{"formula": "Au at the Σ7 (321)/[-111] symmetric tilt GB in bcc Mo", "case": "solute swapped for a Mo atom 1.8 Å from the plane of the boundary, one per 0.93 nm² of boundary area", "xc": "r²SCAN", "remark": "this method missed its lab check", "energy change on moving the solute from a substitutional site in bulk Mo to the segregation site [eV]": -0.76}